First-principles data

HSE gives CuCo2Mg3 [Cmmm, orthorhombic] a density of states within about 0.2 eV of the Fermi level of 0.288 states/eV per atom, a shear modulus (Hill average) of 63.00 GPa, a Young's modulus (Hill average) of 154.2 GPa, a Poisson's ratio (Hill average) of 0.224, a longitudinal speed of sound in a polycrystal of 5.913 km/s and a transverse speed of sound in a polycrystal of 3.526 km/s.

v2-sregTM predicts that Sn4NiMn3Lu2 [C222, orthorhombic] (on the lattice of Lu2Mn3NiGe4) has a density of states within about 0.2 eV of the Fermi level of 0.453 states/eV per atom, a spin polarisation near the Fermi level of 7.27 % and a largest spin moment on one atom of 2.036 μB.

WC gives Ta2ZrWGe2 [I4mm, tetragonal] a density of states within about 0.2 eV of the Fermi level of 0.567 states/eV per atom.

r²SCAN gives Cu2PtCa [R3m, rhombohedral] a density of states within about 0.2 eV of the Fermi level of 0.352 states/eV per atom and a mean Fermi velocity of 6.794 10⁵ m/s.

WC gives AuZn [I41/amd] a density of states within about 0.2 eV of the Fermi level of 0.174 states/eV per atom and a mean Fermi velocity of 12.52 10⁵ m/s.

GGA-PBEsol gives Mo2SrSi2C [P4/mmm, tetragonal] (+2.4% shear strain between [100] and [001]) a density of states within about 0.2 eV of the Fermi level of 0.474 states/eV per atom, an energy relative to the unstrained cell of 2.584 meV/atom and a shear stress of 2.135 GPa.

r2SCAN+D3(BJ) predicts that SnAl3La2 [Pmm2, orthorhombic] has a density of states within about 0.2 eV of the Fermi level of 0.364 states/eV per atom.

LDA gives AgTi3 [P4/mmm, tetragonal] a density of states within about 0.2 eV of the Fermi level of 1.071 states/eV per atom and a mean Fermi velocity of 1.947 10⁵ m/s.

mBEEF predicts that NbSiSb [P4/nmm, tetragonal] has a density of states within about 0.2 eV of the Fermi level of 0.150 states/eV per atom.

GGA-PBEsol predicts that TiHf3CN3 [Pm-3m, cubic] has a density of states within about 0.2 eV of the Fermi level of 0.354 states/eV per atom, a shear modulus (Hill average) of 184.6 GPa, a Young's modulus (Hill average) of 452.1 GPa, an elastic constant C11 of 580.9 GPa, an elastic constant C12 of 120.1 GPa and an elastic constant C44 of 159.1 GPa.

AM05+SOC gives Ag2Sc3 [P-3m1, trigonal] a density of states within about 0.2 eV of the Fermi level of 1.332 states/eV per atom.

LDA (VWN) gives TaZr2Mo5 [I4/mmm] a density of states within about 0.2 eV of the Fermi level of 0.878 states/eV per atom.

PBEsol+SOC gives TiPd5 [Cmmm] a density of states within about 0.2 eV of the Fermi level of 0.589 states/eV per atom.

rSCAN predicts that trigonal barium disilicide [P-3m1, trigonal] (+2.4% uniaxial strain along [0001], other dimensions held) has a density of states within about 0.2 eV of the Fermi level of 0.255 states/eV per atom and a mean Fermi velocity of 5.632 10⁵ m/s.

r²SCAN predicts that SnAgLa2 [Fm-3m, cubic] has a density of states within about 0.2 eV of the Fermi level of 0.995 states/eV per atom, a mean Fermi velocity of 2.177 10⁵ m/s, a Drude plasma energy (mean over directions) of 2.684 eV and a resistivity times mean free path, ρλ (mean over directions) of 22.32 10⁻¹⁶ Ω m².

r²SCAN gives NbHfCo4Si4 [Cmmm, orthorhombic] (+2.4% uniaxial strain along [100]) a density of states within about 0.2 eV of the Fermi level of 0.450 states/eV per atom, an energy relative to the unstrained cell of 7.589 meV/atom and a uniaxial stress, positive in tension of 7.602 GPa.